Task: estimate the PET-OMAD-S (machine-learned potential) result for rhombohedral Zn₃Mg₂S₃Te₂ (space group R3m, #160) (remark: without LO-TO splitting).
Answer: highest zone-center phonon frequency 356 cm⁻¹

Q: What does BEEF-vdW give for a neutral Pt-site vacancy in tetragonal PtFeTa₄ (space group P4/mcc, #124) (cell size N_atoms = 24)?
A: The density of states within about 0.4 eV of the Fermi level is 1.022 states/eV per atom.

Q: What does PBEsol give for a Nb-on-Zn substitution in spinel zinc gallate (space group Fd3̄m, #227) (substitution level 1/4) (remark: doubtful: the moment doesn't fit the electron count, so bands are partly filled on this k-mesh)?
A: The net spin moment of the cell is 2.125 μB and the largest spin moment on one atom is 1.065 μB.

Task: estimate the HSE06 result for trigonal Al₆Ga₁₂O₂N₁₃As₃ (space group P31m, #157) (intermediate defect pair) (remark: doubtful: it includes the strain energy of another functional's geometry).
Answer: interaction energy of the pair (negative for attraction) -2.356 eV

Q: What does WC give for a neutral Al-on-Ga antisite (site 1 of 3) in Sr2ZnGa4Al3 (space group P-4m2) (30-atom cell)?
A: The density of states within about 0.4 eV of the Fermi level is 0.260 states/eV per atom.

Q: What does HSE06 give for a Pd-on-Zr substitution in orthorhombic ZrTe₅ (zirconium pentatelluride) (space group Cmcm, #63) (substitution level 1/6) (remark: doubtful: it includes the strain energy of another functional's geometry)?
A: The substitution energy is 3.79 eV.

Q: What does r2SCAN+SOC give for tetragonal Ga₂Ru₄Sc₃Hf₃ (space group I4/mmm, #139)?
A: The density of states within about 0.4 eV of the Fermi level is 0.279 states/eV per atom and the energy of mixing from Sc3Ru2Ga and Hf3Ru2Ga in the P4/mmm structure is -60.80 meV/atom.

Task: estimate the HSE06 result for the trigonal Sc₂O (112̄0) surface (space group P3̄m1, #164) (8.0 Å slab).
Answer: calculated band gap 0.00 eV